## Y4Co19Ir (P-6m2)
r2SCAN results
highest magnetic moment on any atom: 1.90 μB
saturation magnetisation μ_0M_s: 1.09 T
modulus of the electron spin polarization P(E_F): 67 %
FM stabilisation energy against the most favourable competing order: 68 meV per magnetic atom

## Ni2GaAlS5 (Pmc21)
r2SCAN+rVV10 results
remark: the magnetic order is undecided
highest magnetic moment on any atom: 1.37 μB
saturation magnetisation μ_0M_s: 0.00 T
modulus of the electron spin polarization P(E_F): 94 %
FM stabilisation energy against the most favourable competing order: -87 meV per magnetic atom